With PBEsol, we obtain for monoclinic Ge2Si5 in Cm a calculated energy band gap of 0.45 eV.
Calculations on tetragonal HfTaC2 in P4/mmm with rSCAN yield a calculated energy band gap of 0.00 eV.
Calculations on rhombohedral ScGaN2 in R-3m with rev-vdW-DF2 yield a lowest optical phonon frequency at Γ (imaginary shown as negative) of 132.2 cm-1.
With r2SCAN, we obtain for tetragonal PdPb2 in I4/mcm ((001)-plane biaxial strain: +1%, cell clamped out of plane) a mean nearest-neighbour distance of 2.990 Å, a smallest first-neighbour distance of palladium of 2.949 Å and a maximum first-shell Pd–neighbour separation r_max of 3.010 Å.
With PBE, we obtain for HfMoO5 in Pm (remark: doubtful) an average high-frequency dielectric constant of 6.178 and a mean long-wavelength refractive index of 2.486.
Calculations on alpha-cesium tin iodide in Pm-3m (-2% uniaxial deformation along [001]) with PBEsol yield an applied uniaxial stress (σ > 0 for tension) of -0.845 GPa.
With SevenNet-l3i5 (machine-learned potential), we obtain for monoclinic NbTi3O8 in P2/m (-1% (010) biaxial strain) a volume of 11.0 Å³/atom.
With EAM (force field), we obtain for orthorhombic FeCo2Ni in Pmm2 (remark: without LO-TO splitting) a highest-frequency Γ mode without LO–TO splitting of 308 cm-1.
With LDA, we obtain for rhombohedral InAlO3 in R3 (+1.5% (0001) biaxial strain) a calculated energy band gap of 2.19 eV.
Calculations on orthorhombic Pb2Ti2P3F3 in Pmmm (-1.5% (001) biaxial strain) with SevenNet-0 (machine-learned potential) yield an E(ε) − E(0) of 3.973 meV atom⁻¹ and a mean in-plane stress (negative in compression) of -2.506 GPa.
Calculations on Ti4VN5 in R-3m (+2.25% biaxial strain in the (11-20) plane) with MACE-MPA-0 (machine-learned potential) yield an E(ε) − E(0) of 12.92 meV atom⁻¹ and a mean in-plane stress (negative in compression) of 9.599 GPa.
With HSE06@PBE, we obtain for rhombohedral Zn2AsI in R3m a calculated energy band gap of 1.22 eV.